When Li at an interstitial site (Li_i) in CaGd4O7 (space group P-1) is calculated with DFT-r2SCAN, the binding energy of one added Li atom is -1.10 eV, the voltage for one added Li atom is -1.10 V, the volume that one added Li atom takes up is 2.0 Å³ and the change of the cell's net moment with one Li atom added is 1 μB. We ran DFT-r2SCAN on Al2FeU (space group Cmcm) and found that its shear modulus is 56 GPa and its Young's modulus is 143 GPa. We ran DFT-r2SCAN on GeHfO5Sr (space group C2/c) and found that its shear modulus is 49 GPa and its Young's modulus is 129 GPa. We ran r2SCAN+rVV10 on O2Si (space group I-42d) and found that its net magnetic moment is 0.00 μB per atom.